Calculated properties

(La, Al) co-substituted perovskite BaTiO3 (1 La on Ba sites and 1 Al on Ti sites per 8 formula units), 1 SQS cell, unstressed, sp. gr. R3m, apc ≤ bpc ≤ cpc by LDA (remark: not checked against measurements; the cell is polar, so this may be a frozen ferroelectric's response; includes local shifts around the defects) => P_ionic from formal oxidation states 8.3 μC cm⁻²
rutile TiO2 with 1 B for Ti and 1 interstitial H in 16 formula units, lowest arrangement found, stress-free, space group P1, the ideal rutile cell's axes a ≤ b by PBEsol (remark: not checked against measurements; the rutile cell can't hold a distortion that may lower it; the cell is polar, so this may be a frozen ferroelectric's response; undoped rutile TiO2 comes out much too soft; includes local shifts around the defects) => P_ionic from formal oxidation states 20.4 μC cm⁻²
perovskite-type BaTiO3 incorporating 1 In on the Ti sublattice and 1 H in the interstices per 8 formula units, lowest-energy configuration found, zero stress, space group P1, pseudocubic axes with a ≤ b ≤ c by r2SCAN+rVV10 (remark: not checked against measurements; the cell is polar, so this may be a frozen ferroelectric's response; includes local shifts around the defects) => P_ionic from formal oxidation states 17.7 μC cm⁻²
perovskite KNbO3, (110) film at +2% biaxial strain, space group P1, pseudocubic axes a ≤ b by PBEsol (remark: not checked against measurements; functionals give different space groups; the cell is polar, so this may be a frozen ferroelectric's response; one mode may be slightly unstable) => P_ionic from formal oxidation states 29.6 μC cm⁻²